Crystal  Case  Theory  Remark  Zero-point energy correction to the forward activation energy, with hydrogen [eV]  Zero-point energy of the transition state minus that of the reactant state, with deuterium [eV]  Zero-point shift of the backward barrier, protium [eV]  Zero-point vibrational energy correction to the reverse activation barrier, deuterium isotope [eV]  Zero-point energy contribution to ΔE of reaction, with hydrogen [eV]  Zero-point energy contribution to ΔE of reaction, with deuterium [eV]
Si_2O≡Si dangling bond near the interface in Si(001)/SiO2/HfO2  0.6 Å into the Si from interface 1, the upper (001) face of Si against SiO2, total charge 0, reaction: Si-H + H′2 → Si-H′ + HH′  r2SCAN  one path at one site in one model; more than one step, with one saddle converged; only H's modes are counted; the same calculation in HSE06 missed its lab check  -0.043  -0.031  0.012  0.008  -0.055  -0.039
an O vacancy near the interface of amorphous SiO2 on amorphous InGaZnO4 (model 2)  0.5 Å into the amorphous SiO2 from interface 2, total charge +2, reaction: H in the O vacancy + H on a nearby anion → the vacancy + H2  r2SCAN  one path at one site in one model; the reactants have a lower arrangement; only H's modes are counted; not checked against measurements  -0.120  -0.085  0.035  0.025  -0.155  -0.109
oxygen vacancy near the interface between a HfO2/SiO2 stack and Si0.75Ge0.25(001) strained to the silicon lattice  0.3 Å into the Si0.75Ge0.25 from interface 1, the upper (001) face of Si0.75Ge0.25 against SiO2, total charge 0, reaction: Si-Si + H2O → Si-OH + H-Si  r2SCAN  one path at one site in one model; only H's modes are counted; not checked against measurements  -0.171  -0.121  -0.064  -0.045  -0.106  -0.075
regular Si-Ge bond near the interface of SiO2 on Ge(001)  0.2 Å into the amorphous SiO2 from interface 2, total charge 0, reaction: Si-Ge + H2 → Si-H + H-Ge  r2SCAN  one path at one site in one model; the reactants have a lower arrangement; only H's modes are counted; not checked against measurements  0.013  0.009  -0.093  -0.066  0.106  0.075
near-interface Si dangling bond with two C and one N back-bonds at nitrided SiO2 on 4H-SiC(11-20)  0.6 Å into the 4H-SiC from interface 1, total charge 0, reaction: Si-F + H2O → Si-OH + HF  r2SCAN  one path at one site in one model; an end point may not be fully relaxed; the reactants have a lower arrangement; only H's modes are counted, with one too many at the saddle; not checked against measurements  -0.128  -0.090  -0.088  -0.062  -0.040  -0.029
O vacancy near the a-HfO2/monolayer-MoS2 interface  1.1 Å into the amorphous HfO2 from interface 1, total charge +2, reaction: H in the O vacancy + H on a nearby anion → the vacancy + H2  r²SCAN+rVV10  one path at one site in one model; may include a change elsewhere in the stack; the reactants have a lower arrangement; only H's modes are counted; not checked against measurements  -0.125  -0.089  -0.065  -0.046  -0.060  -0.043
an As dangling bond (backed by one Al, one Ga and one In) near the interface of Al2O3 on As-terminated In0.5Ga0.5As(001)  1.1 Å into the In0.5Ga0.5As from interface 1, the upper As-terminated (001) face of In0.5Ga0.5As against Al2O3, total charge 0, reaction: As-H → bare As + H on a nearby anion  r2SCAN  one path at one site in one model; the end is hardly a minimum; only H's modes are counted; not checked against measurements  -0.073  -0.052  -0.106  -0.075  0.033  0.023
SiO2 on Si0.75Ge0.25(001) coherently strained to Si  Si dangling bond (backed by two Si and one Ge, a centre of the Pb family) near the interface, 0.9 Å into the Si0.75Ge0.25 from interface 1, total charge 0, reaction: Si-H + H2O → Si-OH + H2  r2SCAN  one path at one site in one model; an end point may not be fully relaxed; the reactants have a lower arrangement; only H's modes are counted; not checked against measurements  -0.162  -0.115  -0.023  -0.017  -0.139  -0.098
V_O near the a-Al2O3/a-InGaZnO4 interface  6.6 Å into the amorphous InGaZnO4 from interface 2, total charge +2, reaction: H in the O vacancy + H on a nearby anion → the vacancy + H2  r2SCAN  one path at one site in one model; the reactants have a lower arrangement; only H's modes are counted; not checked against measurements  -0.152  -0.107  -0.053  -0.038  -0.098  -0.070
an O vacancy near the interface of amorphous HfO2 on amorphous Al2O3  0.1 Å into the amorphous Al2O3 from interface 1, total charge 0, reaction: the O vacancy + H2 → 2 H on its cations  r2SCAN  one path at one site in one model; more than one step, with one saddle converged; a lower spin state wasn't relaxed; only H's modes are counted, with one too many at the saddle; not checked against measurements  0.017  0.012  -0.010  -0.007  0.027  0.019
V_O near the a-HfO2/a-InGaZn4O7 interface  5.5 Å into the amorphous HfO2 from interface 2, total charge 0, reaction: the O vacancy + H2 → 2 H on its cations  r2SCAN  one path at one site in one model; a route with other bond changes is lower; the H2 is bound to the site; only H's modes are counted, with one too many at the saddle; not checked against measurements  -0.143  -0.101  -0.151  -0.107  0.008  0.006
N(Si)2 dangling-bond defect near the interfaces of Si3N4 with the polar faces of Al0.25Ga0.75N  5.5 Å into the amorphous Si3N4 from interface 1, the metal face, (0001), of Al0.25Ga0.75N against Si3N4, total charge 0, reaction: N• + H2 → N-H + H  r2SCAN  one path at one site in one model; the released atom ends up bonded, not free; the start is hardly a minimum; only H's modes are counted; not checked against measurements  -0.071  -0.050  -0.068  -0.048  -0.003  -0.002